* Mg3Hg3SeS5 in Cm: HSE06@PBE calculated band gap 1.57 eV
* Zr2Au in No. 139, Pt at the Au position, 1 of 9 replaced: r²SCAN (remark: doubtful: the average over energy may be far from the value at the Fermi level itself, and can even change the other way) density of states within about 0.4 eV of the Fermi level 0.589 states/eV per atom
* CsRbF2(11-20) in No. 166, thickness t = 4.2 Å: HSE06@PBE electron affinity 0.80 eV
* VWSi2C4 in No. 156, neutral vacancy on the Si sublattice (site 2 of 2), 32-atom supercell, referenced to the pure elements: r²SCAN (remark: doubtful: it includes the strain energy of another functional's geometry) defect formation energy 3.96 eV
* MgCu3 in No. 166: PBEsol energy of formation 0.13 eV/atom
* CdBiO2Br(010) in No. 11, thickness t = 4.2 Å: PBE electron affinity 3.49 eV
* stishovite (SiO2) in No. 136, (110) face, thickness t = 14.8 Å: r²SCAN surface energy 1.46 J/m2; vs lab value: SiO2 (amorphous): mean surface energy 0.27 J/m² (surface enthalpy)
* Mn3Ir(0001) in No. 194, thickness t = 6.0 Å: MACE-MPA-0 (machine-learned potential) surface energy 2.28 J/m2